DFT results

Formula  Symmetry  Theory  Mean electron mass [m_e]
hexagonal ScPO4 (scandium phosphate)  P6_422  r2SCAN  3.90
Rb2Li2PbO4  C2/m  r2SCAN  0.50
IrBr3  C2/m  r²SCAN+rVV10  1.40
tetragonal MnTl2SnPo4  I-42m  r²SCAN+rVV10  0.20
monoclinic FeC6O2N6H8  C2/m  r²SCAN+rVV10  25.00
Yb(H2SO4)2(HSO4)2  P-1  r²SCAN+rVV10  0.55
monoclinic TlPaVO5  C2/c  r2SCAN  12.00
monoclinic K2ZrGe2O6  C2/m  r2SCAN  0.65
Sb2O3  P212121  r2SCAN  0.69
LaCuS2  Pnma  r2SCAN  1.40
monoclinic Ba2OAtF  C2/m  r²SCAN+rVV10  0.38
double perovskite Ba2ZnReO6  -  r2SCAN  2.60
FrAg3F6  P1  r2SCAN  0.90
rhombohedral CaCd3Br8  R-3m  r²SCAN+rVV10  0.32
cubic Tb3Cu3Sb4  I-43d  r2SCAN  0.27
monoclinic CaSe2O6  P2_1/c  r2SCAN  2.70
orthorhombic CsNa2CuCl4  Cmcm  r²SCAN+rVV10  0.42
tetragonal Zr2Ni2GaBi  I-42d  r2SCAN  0.67
triclinic CuCd2V2O8  P-1  r2SCAN  10.00
triclinic CoSb(PO4)2  P-1  r²SCAN+U  1.80
triclinic C10H11NO3S  P-1  r²SCAN+rVV10  3.70
orthorhombic ScCm2TaO7  Imma  r2SCAN  0.84
CsAgAl2Br8  P-3  r²SCAN+rVV10  0.38
orthorhombic CsHfCl5  Immm  r²SCAN+rVV10  1.40
Ac2CoFeO6  P4/mmm  r²SCAN+U  1.30
rhombohedral Rb4Y3PuTe8  R-3m  r²SCAN+rVV10  20.00
PuO(OH)  P21/m  r2SCAN  22.00
monoclinic NaUO2F2  P2_1/c  r²SCAN+U  8.80
monoclinic GaSbTe3  P2_1/m  r²SCAN+rVV10  0.46
LaTbNBr3  C2/m  r²SCAN+rVV10  1.60
orthorhombic Co2MnO6  Cmce  r²SCAN+U+rVV10  2.50
Ba3B2S6  C2/c  r²SCAN+rVV10  0.98